Within r2SCAN on HSE06 geometries, the ($\mathrm{B_{Si}}$–$\mathrm{Cu_{i}}$) defect complex in alpha-quartz SiO$_2$ (charge +1, spin 1/2, about C1 symmetry, nucleus: O with 2 Si at 1.65 to 1.66 Å, 2.44 Å from the atom with the most spin) is found to have a quadrupole coupling eQVzz/h of ¹⁷O of -4.65 MHz and a net spin on the atom (in its Voronoi cell) of 0.043 electrons.
Interstitial Zr in monoclinic ZrO2 [P21/c] (charge +3, spin 1/2, about C1 symmetry, nucleus: O with 4 Zr at 2.04 to 2.33 Å, 4.31 Å from the atom with the most spin) was studied in r2SCAN on HSE06 geometries, where its quadrupole coupling eQVzz/h of ¹⁷O equals 1.26 MHz and its net spin on the atom (in its Voronoi cell) equals 0.025 electrons.
A $\mathrm{B_{Hf}}$ center in monoclinic HfO$_2$ (charge +1, spin 1, about C1 symmetry, nucleus: O with 3 Hf at 2.11 to 2.24 Å and 1 O at 2.19 Å, 3.84 Å from the atom with the most spin) was studied in r2SCAN on HSE06 geometries (remark: a lower, rearranged state exists), where its quadrupole coupling eQVzz/h of ¹⁷O equals -9.75 MHz and its net spin on the atom (in its Voronoi cell) equals 0.619 electrons.
A $\mathrm{Ag_{Ga}}$ center in ZnGaInO$_4$ [P2/m] (Ga and Zn ordered in rows, charge -1, spin 1/2, about Cs symmetry, nucleus: O with 1 Ga at 1.90 Å, 2 Zn at 2.02 Å and 1 Ag at 2.15 Å, 2.15 Å from the atom with the most spin) was studied in PBEsol on HSE06 geometries (remark: the sign means little, as η is near 1), where its quadrupole coupling eQVzz/h of ¹⁷O equals 1.42 MHz.
Within PBEsol on HSE06 geometries, a $\mathrm{Al_{i}}$ center in alpha-Al$_2$O$_3$ [R-3c] (charge -2, spin 1/2, about C3 symmetry, nucleus: O with 3 Al at 1.75 to 1.80 Å, 2.96 Å from the atom with the most spin, mean of 3 alike) (remark: the state is in doubt; the sign means little, as η is near 1) is found to have a quadrupole coupling eQVzz/h of ¹⁷O of -3.22 MHz.